Computed values

Compound	System	Functional	Remark	Result
isolated neutral Mg–Tc atom pair	lowest electronic state found, head-on collision, vs. center-of-mass energy	scalar-relativistic MP2	not checked against measurements	turning-point distance for a collision energy of 1 eV 2.148 Å; turning-point distance for a collision energy of 3 eV 1.836 Å; turning-point distance for a collision energy of 10 eV 1.543 Å; turning-point distance for a collision energy of 30 eV 1.272 Å; turning-point distance for a collision energy of 1000 eV 0.503 Å; turning-point distance for a collision energy of 3000 eV 0.3321 Å
isolated neutral Br–Pb atom pair	lowest electronic state found, head-on collision, vs. center-of-mass energy	scalar-relativistic MP2	not checked against measurements	turning-point distance for a collision energy of 300 eV 0.965 Å; turning-point distance for a collision energy of 1000 eV 0.715 Å; turning-point distance for a collision energy of 3000 eV 0.520 Å
an isolated pair of neutral Sc and Hf atoms	lowest electronic state found, head-on collision, by centre-of-mass energy	scalar-relativistic MP2	not checked against measurements; lacks spin-orbit coupling, which matters here; far from CCSD(T), as second order isn't enough	turning-point distance for a collision energy of 10 eV 1.546 Å; turning-point distance for a collision energy of 30 eV 1.328 Å
isolated neutral H–Ge atom pair	lowest electronic state found, head-on collision, vs. center-of-mass energy	scalar-relativistic LDA	not checked against measurements	turning-point distance for a collision energy of 1000 eV 0.1647 Å; turning-point distance for a collision energy of 3000 eV 0.0843 Å
isolated neutral Li–F atom pair	lowest electronic state found, head-on collision, vs. center-of-mass energy	scalar-relativistic Hartree-Fock	not checked against measurements	turning-point distance for a collision energy of 1000 eV 0.1644 Å; turning-point distance for a collision energy of 3000 eV 0.0811 Å
isolated neutral Li–Au atom pair	lowest electronic state found, head-on collision, vs. center-of-mass energy	scalar-relativistic MP2	not checked against measurements	turning-point distance for a collision energy of 1 eV 1.508 Å; turning-point distance for a collision energy of 3 eV 1.418 Å; turning-point distance for a collision energy of 10 eV 1.234 Å; turning-point distance for a collision energy of 30 eV 1.011 Å; turning-point distance for a collision energy of 100 eV 0.756 Å; turning-point distance for a collision energy of 300 eV 0.544 Å
isolated neutral Ni–I atom pair	lowest electronic state found, head-on collision, vs. center-of-mass energy	scalar-relativistic ωB97M-V	not checked against measurements	turning-point distance for a collision energy of 1000 eV 0.629 Å; turning-point distance for a collision energy of 3000 eV 0.453 Å
isolated neutral Mn–W atom pair	lowest electronic state found, head-on collision, vs. center-of-mass energy	scalar-relativistic MP2	not checked against measurements; lacks spin-orbit coupling, which matters here; far from CCSD(T), as second order isn't enough	turning-point distance for a collision energy of 1 eV 1.971 Å; turning-point distance for a collision energy of 3 eV 1.370 Å; turning-point distance for a collision energy of 10 eV 1.316 Å; turning-point distance for a collision energy of 30 eV 1.210 Å
an isolated pair of neutral V and Mn atoms	lowest electronic state found, head-on collision, by centre-of-mass energy	scalar-relativistic r2SCAN	not checked against measurements; r2SCAN's free V atom has a configuration that isn't the lowest in CCSD(T)	turning-point distance for a collision energy of 1 eV 1.396 Å; turning-point distance for a collision energy of 3 eV 1.332 Å; turning-point distance for a collision energy of 10 eV 1.216 Å; turning-point distance for a collision energy of 30 eV 1.069 Å; turning-point distance for a collision energy of 100 eV 0.870 Å
an isolated pair of neutral In and Cs atoms	lowest electronic state found, head-on collision, by centre-of-mass energy	scalar-relativistic ωB97M-V	not checked against measurements	turning-point distance for a collision energy of 1 eV 2.546 Å; turning-point distance for a collision energy of 3 eV 2.295 Å; turning-point distance for a collision energy of 10 eV 1.951 Å; turning-point distance for a collision energy of 30 eV 1.621 Å; turning-point distance for a collision energy of 100 eV 1.277 Å; turning-point distance for a collision energy of 300 eV 1.007 Å
isolated neutral O–Ge atom pair	lowest electronic state found, head-on collision, vs. center-of-mass energy	scalar-relativistic Hartree-Fock	not checked against measurements	turning-point distance for a collision energy of 1000 eV 0.3988 Å; turning-point distance for a collision energy of 3000 eV 0.255 Å
isolated neutral Zr–Pt atom pair	lowest electronic state found, head-on collision, vs. center-of-mass energy	scalar-relativistic Hartree-Fock	not checked against measurements	turning-point distance for a collision energy of 300 eV 0.956 Å; turning-point distance for a collision energy of 1000 eV 0.721 Å; turning-point distance for a collision energy of 3000 eV 0.527 Å
isolated neutral K–Ta atom pair	lowest electronic state found, head-on collision, vs. center-of-mass energy	scalar-relativistic LDA	not checked against measurements; lacks spin-orbit coupling, which matters here	turning-point distance for a collision energy of 1 eV 2.087 Å; turning-point distance for a collision energy of 3 eV 1.879 Å; turning-point distance for a collision energy of 10 eV 1.620 Å; turning-point distance for a collision energy of 30 eV 1.365 Å; turning-point distance for a collision energy of 100 eV 1.077 Å
an isolated pair of neutral P and Te atoms	lowest electronic state found, head-on collision, by centre-of-mass energy	scalar-relativistic r2SCAN	not checked against measurements	turning-point distance for a collision energy of 1000 eV 0.570 Å; turning-point distance for a collision energy of 3000 eV 0.3828 Å
an isolated pair of neutral Na and Ta atoms	lowest electronic state found, head-on collision, by centre-of-mass energy	scalar-relativistic CCSD(T)	not checked against measurements	turning-point distance for a collision energy of 300 eV 0.735 Å; turning-point distance for a collision energy of 1000 eV 0.524 Å; turning-point distance for a collision energy of 3000 eV 0.3601 Å
isolated neutral Na–Ba atom pair	lowest electronic state found, head-on collision, vs. center-of-mass energy	scalar-relativistic LDA	not checked against measurements	turning-point distance for a collision energy of 1000 eV 0.524 Å; turning-point distance for a collision energy of 3000 eV 0.3511 Å